{"compound": "α-cristobalite SiO2(101) with 4.9 single silanols per nm²", "system": "band of the Si-O stretch of OH bonded to Hf and Si (mixed with the torsion of OH bonded to Si; 2 modes per cell) at the reacting site before the step Hf-O-H* + ZrCl4 → Hf-O-ZrCl3* + HCl (earlier: HfCl4 binds at O-H and loses Cl as HCl, then H2O replaces the grafted group's Cl with OH, releasing HCl (three times)), 1.6 nm² cell", "method": "r2SCAN+rVV10", "remark": "not checked against measurements", "integrated IR absorption intensity per cell, polarised along the surface normal [km/mol]": 20}